Calculated properties

[a test of r2SCAN+U's magnetic order (no splitting calculated)] CuLaO3 [Pm-3m] (remark: not an altermagnet): mean AM spin splitting at the HSE06 level = 0.000 eV
[a test of r2SCAN+U's magnetic order (no splitting calculated)] V8DyO12 [C2/c]: mean AM spin splitting at the HSE06 level = 0.000 eV